Computed values

compound & symmetry & system & method & remark & result & measured \\
\hline
carbon ditelluride & P4₂/mnm & under an applied pressure of 2 GPa & HSE06 & doubtful & mean electron mass 0.45 electron masses & - \\
β-beryllia & - & (100) biaxial strain, ε = +3% & HSE06 & - & lattice constant c 2.760 Å; density 2.819 g/cm³; mean distance to the nearest neighbour 1.644 Å; shortest distance from O to its first shell of neighbours 1.644 Å; longest distance from O to its first shell of neighbours 1.701 Å; strain normal to the (100) plane -2.042 % & unstrained BeO (beta, tetragonal, P42/mnm): density = 2.69 g/cm³; unstrained BeO (β, P42/mnm): a = 4.75, c = 2.74 Å (high-temperature phase, prepared at 2100 C, X-ray diffraction) \\
PtZn₂Ga intermetallic & P6₃/mmc & - & PET-OMat-S (machine-learned potential) & - & lowest optical phonon at the zone centre (negative if imaginary) 43.68 cm⁻¹ & - \\
KNiO₆I & P312 & -1.2% [0001] uniaxial strain & LDA & - & hole mass (harmonic mean over directions) 3.933 m_e; energy relative to the unstrained cell 0.429 meV/atom; uniaxial stress, positive in tension -0.676 GPa & - \\